With our DFT code (PBE), we obtain for AlGa2InAs4/Ga3InAs4 (cation first, ε = +0.4% in Ga3InAs4) (remark: positive if it keeps its carrier in the second material) a conduction band offset of 0.256 eV.
Calculations on the MgCdTe2-on-In2PAs stack (In2PAs strain +0%, anion-first sequence) with VASP (LAK) (remark: positive if it keeps its carrier in the second material) yield a conduction band offset of 1.17 eV.
With VASP (PBE), we obtain for Ga3InAs4 with its cation plane in contact with +0.7% strained germanium (remark: positive if it keeps its carrier in the second material) a conduction band offset of -0.324 eV.
With our DFT code (PBE), we obtain for GaInP2/GaInAs2 (cation first, ε = +0% in GaInAs2) (remark: positive if it keeps its carrier in the second material) a conduction band offset of 0.556 eV.